[r2SCAN] Si at the Σ7 (21-30)[0001] symmetric tilt grain boundary in hcp Ru, one solute atom per 0.61 nm² (remark: only its sign was checked against measurements; the host has moments that may be an artifact): ΔW_sep per solute atom (Rice-Wang), solute at the most stable site of either fracture surface, negative for embrittlement = -0.55 eV, Δ(2γ_int), solute at its most stable site on either fracture surface = -0.14 J m-2
[r2SCAN] interstitial H at the coincidence interface of Pnma NiSi(010) with Ta-terminated WC-type TaN(0001), one solute atom per 1.42 nm², matched at 5:19 surface cells, rotated by 7.4°, TaN strained by 3.5% and -3% (remark: this method missed its lab check; an idealized interface, with no sites tried inside the TaN; the host has moments that may be an artifact; the conductor would break within itself first): change in ideal work of separation per segregant atom, Rice-Wang thermodynamic model, segregant on the NiSi fracture surface (negative if embrittling) = -0.21 eV, ΔW_sep (solute on the NiSi fracture surface) = -0.02 J m-2